Calculated properties

| compound | symmetry | case | theory | remark | result |
|---|---|---|---|---|---|
| CdPbTe2 | R-3m, No. 166 | - | DFT (PBEsol) | doubtful | DOS within ~0.2 eV of E_F 0.126 states/eV per atom |
| WP | Fm-3m, No. 225 | - | DFT (PBE) | - | DOS within ~0.2 eV of E_F 1.056 states/eV per atom; mean Fermi velocity ⟨v_F⟩ 5.317 10⁵ m/s; total energy with respect to the WC structure type 807.3 meV per atom |
| Al2CuMg | Cmcm, No. 63 | sheared by +2.25% between the [100] and [010] axes | DFT (PBEsol) | - | DOS within ~0.2 eV of E_F 0.275 states/eV per atom |
| AlFeLa2O6 | P4/mmm, No. 123 | - | r2SCAN meta-GGA | - | DOS within ~0.2 eV of E_F 0.098 states/eV per atom; spin polarization near E_F -42.96 % |
| WTaS3Te | P3m1, No. 156 | - | PBE+D3(BJ) | - | DOS within ~0.2 eV of E_F 0.529 states/eV per atom |
| Ge2SbGaTe5 | P3m1, No. 156 | under biaxial strain of +2.4% in the (0001) plane, other dimensions fixed | r2SCAN meta-GGA | doubtful: the k-mesh, or the interpolation on it, may be too coarse | DOS within ~0.2 eV of E_F 0.200 states/eV per atom |
| HfTaC2 | P63mc, No. 186 | - | DFT-LDA | doubtful | DOS within ~0.2 eV of E_F 0.409 states/eV per atom |
| NbZrBa2O6 | P4/mmm, No. 123 | - | LAK | - | DOS within ~0.2 eV of E_F 0.272 states/eV per atom |
| W2NbSi6 | Fmmm, No. 69 | uniaxially strained by -1% along [001] | DFT (PBEsol) | - | DOS within ~0.2 eV of E_F 0.272 states/eV per atom; strain energy 2.023 meV per atom; σ_uniaxial (tensile > 0) -4.517 GPa |
| NiCo3Si4 | R3, No. 146 | under biaxial strain of -3% in the (0001) plane, other dimensions fixed | WC | - | DOS within ~0.2 eV of E_F 0.380 states/eV per atom |
| CuIn4 | I4/mmm | +1.5% uniaxial strain along [100] | RPBE | - | DOS within ~0.2 eV of E_F 0.383 states/eV per atom |
| NiCu3Al4 | P4/mmm | +0.75% biaxial strain in the (110) plane | DFT (PBEsol) | - | DOS within ~0.2 eV of E_F 0.238 states/eV per atom; strain energy 1.085 meV per atom; average in-plane stress (tensile positive) 1.897 GPa |
| HfTiB2 | Pmc21 | - | DFT (PBE) | - | DOS within ~0.2 eV of E_F 0.494 states/eV per atom |
| PbNiTl2Te4 | I-42m, No. 121 | - | DFT (PBEsol) | - | DOS within ~0.2 eV of E_F 0.681 states/eV per atom |
| RuRh2Ni | P3m1 | - | r2SCAN meta-GGA | - | DOS within ~0.2 eV of E_F 1.357 states/eV per atom; mean Fermi velocity ⟨v_F⟩ 3.291 10⁵ m/s |
| TeSe3 | P4/mmm, No. 123 | +1.6% [001] uniaxial strain, lateral dimensions fixed | r2SCAN+D3(BJ) | - | DOS within ~0.2 eV of E_F 0.509 states/eV per atom; σ_uniaxial (tensile > 0) 1.704 GPa |
| TaWRu | Amm2 | - | DFT (PBEsol) | - | DOS within ~0.2 eV of E_F 0.823 states/eV per atom |
| Sn2NiCo | Pnnm, No. 58 | - | r2SCAN meta-GGA | - | DOS within ~0.2 eV of E_F 0.567 states/eV per atom |
| BiZnF6 | R-3, No. 148 | uniaxially strained by -1.2% along [0001] | DFT (PBEsol) | - | DOS within ~0.2 eV of E_F 0.241 states/eV per atom; strain energy 0.354 meV per atom; σ_uniaxial (tensile > 0) -0.455 GPa |
| In2PSb | R-3m | +2% biaxial strain in the (0001) plane | DFT (PBEsol) | - | DOS within ~0.2 eV of E_F 0.499 states/eV per atom; mean Fermi velocity ⟨v_F⟩ 7.757 10⁵ m/s; strain energy 4.656 meV per atom; average in-plane stress (tensile positive) 1.750 GPa |
| In2NAs | R3m | -3% biaxial strain in the (11-20) plane | DFT (PBE) | - | DOS within ~0.2 eV of E_F 0.167 states/eV per atom; strain energy 16.36 meV per atom; average in-plane stress (tensile positive) -3.865 GPa |
| WAsI | P-6m2, No. 187 | under an applied pressure of 3 GPa | PBE+D3(BJ) | - | DOS within ~0.2 eV of E_F 0.695 states/eV per atom |
| SnSeTe | P3m1, No. 156 | - | optB88-vdW | - | DOS within ~0.2 eV of E_F 0.597 states/eV per atom; mean Fermi velocity ⟨v_F⟩ 6.352 10⁵ m/s; Voigt–Reuss–Hill shear modulus 9.31 GPa; Young's modulus E in the Hill approximation 26.22 GPa; elastic constant C11 72.00 GPa; elastic constant C12 32.52 GPa |
| CuPt-ordered Ga2AsSb | R3m | - | LAK | doubtful | DOS within ~0.2 eV of E_F 0.006 states/eV per atom |